Calculated properties

Na2ZnSiO4 (Pc), +2.4% (001) biaxial strain, out-of-plane dimension fixed by DFT-PBE -> electron band mass 0.42 m0
2H-WSe2 (P6_3/mmc) by DFT (r2SCAN) -> electron band mass 0.45 m0